| Compound | Space group | System | Functional | Remark | Result |
|---|---|---|---|---|---|
| bare amorphous-InGaZnO4 surface | - | band of the antisymmetric deformation of CH3 bonded to Al (4 modes per cell) at the reacting site before the step AlMe2* → AlMe* + Me* (earlier: AlMe3 monomer dissociates at its bond to Me), simulation cell of 1.2 nm² | rev-vdW-DF2 | such values missed their lab check in r2SCAN+rVV10; one small patch, and a learned potential made the glass | intensity-weighted harmonic frequency ΣI_iω_i/ΣI_i 1397 1/cm |
| Q³ α-cristobalite SiO2(101) surface (4.9 SiOH nm⁻²) | - | band of the Si-O stretch of OH bonded to Si (2 modes per cell) at the reacting site before the step O-Ru(C5H5)* + H2O + H2O → O-Ru(OH)* + CpH + H2O (earlier: RuCp2 binds at O-H and loses Cp as CpH), simulation cell of 1.6 nm² | DFT-PBEsol | such values missed their lab check in r2SCAN+rVV10 | intensity-weighted harmonic frequency ΣI_iω_i/ΣI_i 900 1/cm |
| amorphous Si3N4 with 4.3 NH2 and 4.3 NH per nm² | - | band of the antisymmetric Si-N stretch of N bonded to three Si (mixed with the skeletal bend at Si bonded to four N and Si; one mode per cell) at the reacting site after the step N-H* + SiMe3(NMe2) → N-SiMe3* + HNMe2, 1.2 nm² cell | r2SCAN+rVV10 | such values missed their lab check in r2SCAN+rVV10; one small patch, and a learned potential made the glass; the product may have lower forms | harmonic normal-mode frequency 1092 1/cm; harmonic frequency of the deuterated isotopologue (D replacing H) 1092 1/cm |
| Ru(0001) with hcp-site O at one-quarter-monolayer coverage in a (2×2) arrangement | - | band of the symmetric Ru-O stretch of O bonded to three Ru and Ti (the lower in wavenumber of 2 such; one mode per cell) at the reacting site after the step TiCl4 → TiCl3* + Cl*, simulation cell of 1.0 nm² | rev-vdW-DF2 | such values missed their lab check in r2SCAN+rVV10; the product may have lower forms | harmonic normal-mode frequency 334 1/cm |
| otherwise clean Si(111)-2×2 with adatoms | - | band of the Si-Cl stretch of Cl bonded to Si (mixed with the motion of the slab's own bonds; one mode per cell) at the reacting site before the step Cl* + H* → HCl(g) (at an adatom and the nearest rest atom (Si-Cl and Ge-H)), simulation cell of 1.5 nm² | r2SCAN+rVV10 | - | harmonic normal-mode frequency 543 1/cm; harmonic frequency of the deuterated isotopologue (D replacing H) 543 1/cm |
| adsorbate-free Ir(111) | - | band of the symmetric N-C stretch of CH3 bonded to N (one mode per cell) at the reacting site before the step NMe2* + H* → HNMe2 (earlier: HNMe2 dissociates at a bond to H), simulation cell of 1.0 nm² | DFT-PBEsol | such values missed their lab check in r2SCAN+rVV10 | harmonic normal-mode frequency 918 1/cm |
| hafnon (hafnium orthosilicate) | - | P-Ti pair (P_{Si}–Ti_{Hf}), charge 0, C2v symmetry, local vibrational mode: the 2nd highest of 2 | RPBE at r2SCAN's lattice | its lab check passed, but had no case like this; may lie within the host's longitudinal optical band | mode frequency (harmonic) 1121 1/cm |
| wurtzite GaN | P63mc | As on N's site next to B on Ga's site, charge +4, C1 symmetry, local vibrational mode: the highest of 5 found about its light atoms, an asymmetric N-B-N stretch | RPBE at r2SCAN's lattice | further local modes may be missing | mode frequency (harmonic) 1173 1/cm |
| adsorbate-free Mo(110) | - | band of the rock of CH3 bonded to Mo and Si (mixed with the rock of CH3 bonded to Si; the highest in wavenumber of 3 such; one mode per cell) at the reacting site after the step SiMe3(NMe2) → SiMe3* + NMe2*, simulation cell of 1.1 nm² | DFT-PBEsol | such values missed their lab check in r2SCAN+rVV10; the product may have lower forms | harmonic normal-mode frequency 828 1/cm |
| hafnium dioxide | Pca2_1 | Al-N pair (Al_{Hf}–N_{O}), charge +3, at a 3-fold site of O, C1 symmetry, local vibrational mode: the highest of 2 | RPBE at r2SCAN's lattice | its lab check passed, but had no case like this | mode frequency (harmonic) 1117 1/cm |
| zinc-blende indium(III) phosphide | F-43m | Li incorporated on the In sublattice (Li_{In}), charge -2, Td symmetry, local vibrational mode: the 2nd highest of 3, mostly of atoms other than the defect's Li, in a phonon gap | DFT-r2SCAN | its lab check passed, but had no case like this | mode frequency (harmonic) 266 1/cm; vibrational wavenumber in the harmonic approximation using a cell with 64 sites and a single k point 264 1/cm |
| pristine β-Ga2O3(010) | - | band of the Si-O stretch of O bonded to two Ga and Si (one mode per cell) at the reacting site after the step SiMe3(NMe2) → SiMe3* + NMe2*, simulation cell of 1.4 nm² | rev-vdW-DF2 | such values missed their lab check in r2SCAN+rVV10; the product may have lower forms | harmonic normal-mode frequency 750 1/cm |
| Si0.5Ge0.5(001)-2×1 (clean) | - | band of the rock of SiH2 bonded to C and Si (mixed with the motion of the slab's own bonds; Si-Si stretch of SiH2 bonded to C and Si; one mode per cell) at the reacting site after the step SiH3CH3(g) → SiH2CH3* + H* (at the two atoms of one dimer (bare Si and bare Si)), simulation cell of 2.5 nm² | DFT-PBEsol | the product may have lower forms | harmonic normal-mode frequency 427 1/cm |
| 4H-silicon carbide | P6_3mc | P-F pair (P_{Si}–F_{i}), 4H polytype, charge 0, Cs symmetry, local vibrational mode: the highest of 2 found about its light atoms, mostly of atoms other than the defect's P and F, in a phonon gap | PBEsol at r2SCAN's lattice | its lab check passed, but had no case like this; further local modes may be missing | mode frequency (harmonic) 696 1/cm |
| adsorbate-free Rh(111) | - | band of the antisymmetric deformation of CH3 bonded to two Rh (the higher in wavenumber of 2 such; one mode per cell) at the reacting site after the step OMe* → O* + CH3* (earlier: OMe is adsorbed alone), simulation cell of 1.0 nm² | rev-vdW-DF2 | such values missed their lab check in r2SCAN+rVV10; the product may have lower forms | harmonic normal-mode frequency 1383 1/cm |
| adsorbate-free Al(111) | - | band of the rock of CH3 bonded to N (mixed with the motion of the slab's own bonds; Al-N stretch of N bonded to Al and two C; the 4th highest in wavenumber of 4 such; one mode per cell) at the reacting site after the step SiMe3(NMe2) → SiMe3* + NMe2*, simulation cell of 1.1 nm² | DFT-PBEsol | such values missed their lab check in r2SCAN+rVV10; the product may have lower forms | harmonic normal-mode frequency 356 1/cm |
| 2H-aluminum nitride | - | B-B pair (B_{Al}–B_{Al}), charge +1, C1 symmetry, local vibrational mode: the highest of 2 | HSE06 at r2SCAN's lattice | - | mode frequency (harmonic) 995 1/cm |
| anatase TiO2(001) bearing 4.7 terminal OH per nm² | - | band of the bend of OH bonded to Ti (mixed with the torsion of OH bonded to Ti; the 3rd highest in wavenumber of 4 such; 2 modes per cell), simulation cell of 1.3 nm² | DFT-PBEsol | such values missed their lab check in r2SCAN+rVV10; the real surface's full reconstruction is left out | intensity-weighted harmonic frequency ΣI_iω_i/ΣI_i 816 1/cm |
| m-zirconium oxide | - | Si-Si pair (Si_{Zr}–Si_{Zr}), charge 0, C1 symmetry, local vibrational mode: the 2nd highest of 3 | HSE06 at r2SCAN's lattice | its lab check passed, but had no case like this | vibrational wavenumber in the harmonic approximation using a cell with 72 sites and a single k point 917 1/cm |
| adsorbate-free W(110) | - | band of the bend of CH bonded to two C and two W (mixed with the bend of CH bonded to two C and W; the 5th highest in wavenumber of 5 such; one mode per cell) at the reacting site after the step RuCp2 → Ru(C5H5)* + C5H5*, simulation cell of 1.1 nm² | rev-vdW-DF2 | such values missed their lab check in r2SCAN+rVV10; the product may have lower forms | harmonic normal-mode frequency 720 1/cm |
| adsorbate-free Co(0001) | - | band of the bend of NH bonded to C and two Co (mixed with the bend of CH bonded to two C; C-C stretch of CH bonded to two C; the 2nd highest in wavenumber of 3 such; one mode per cell) at the reacting site after the step aniline → NHPh* + H* (aniline dissociates at a bond to H), simulation cell of 0.8 nm² | DFT-PBEsol | such values missed their lab check in r2SCAN+rVV10; the product may have lower forms | harmonic normal-mode frequency 746 1/cm |
| cubic yttrium(III) oxide | Ia-3 | Hf-H pair (Hf_{Y}–H_{i}), charge 0, C1 symmetry, local vibrational mode: the highest of 3 | RPBE at r2SCAN's lattice | - | mode frequency (harmonic) 1139 1/cm |
| wurtzite ZnO | P63mc | S on O's site next to a vacancy of O, charge 0, Cs symmetry, local vibrational mode: the 3rd highest of 3, in a phonon gap | HSE06 at r2SCAN's lattice | its lab check passed, but had no case like this | mode frequency (harmonic) 348 1/cm |